First-principles data

Within r2SCAN+D3(BJ), ordered Hf0.5Ti0.5Se2 (P2/m) (ε_biax = +2% in the (100) plane, all other strains zero) is found to have a lowest optical phonon at the zone centre (negative if imaginary) of -49.57 cm⁻¹. Within GGA-PBEsol, Ag2Sc2S3Se (C2) (-2% biaxial strain in the (001) plane) is found to have a lowest optical phonon at the zone centre (negative if imaginary) of 10.58 cm⁻¹, a mean electronic relative permittivity of 7.210 and a long-wavelength refractive index (mean over directions) of 2.685. Within HSE06 hybrid DFT, TlLi2PO4 (I-42m) (uniaxial [100] strain of -1%) is found to have a lowest optical phonon at the zone centre (negative if imaginary) of 27.60 cm⁻¹. Within GGA-PBEsol, Hf6N2O (P-31m) is found to have a lowest optical phonon at the zone centre (negative if imaginary) of 103.3 cm⁻¹, a resistivity from phonons at 300 K (in the basal plane) of 66.33 μΩ cm, a resistivity from phonons at 300 K (along c) of 34.95 μΩ cm, an electron-phonon coupling constant λ of 0.507 and an electrons' mean free path at 300 K of 3.299 nm. Zn2BeMnO4 (I-42m) (uniaxial [110] strain of -0.8%) was studied in CAM-B3LYP, where its lowest optical phonon at the zone centre (negative if imaginary) equals 162.8 cm⁻¹. ThTeF2 (Pmmn) (-2.4% uniaxial deformation along [001], cell otherwise fixed) was studied in r2SCAN meta-GGA, where its lowest optical phonon at the zone centre (negative if imaginary) equals 67.97 cm⁻¹. LaO2 (C2/m) was studied in HSE12, where its lowest optical phonon at the zone centre (negative if imaginary) equals 103.8 cm⁻¹. Within rVV10, V2MgCl6 (C2/m) (remark: not the ground state) is found to have a lowest optical phonon at the zone centre (negative if imaginary) of 78.39 cm⁻¹. Within GGA-PBEsol, ordered AlTlS0.5Se1.5 (P3m1) ((0001) in-plane biaxial strain of -3%) is found to have a lowest optical phonon at the zone centre (negative if imaginary) of 30.55 cm⁻¹. stannite-type HgCu2SiTe4 (ε_biax = +3% in the (110) plane, all other strains zero) was studied in r2SCAN meta-GGA, where its lowest optical phonon at the zone centre (negative if imaginary) equals 35.51 cm⁻¹. Ce4Mn4SiGe3 (I4mm) (at 5 GPa) was studied in MACE-MPA-0 (machine-learned potential), where its lowest optical phonon at the zone centre (negative if imaginary) equals 72.13 cm⁻¹. ordered In0.5Ga0.5Te (I4/mcm) (uniaxial [100] strain of -1.5%) was studied in r2SCAN meta-GGA (remark: doubtful: differences from other cells or methods may come from unequal k-meshes, smearings or other settings), where its lowest optical phonon at the zone centre (negative if imaginary) equals -35.99 cm⁻¹.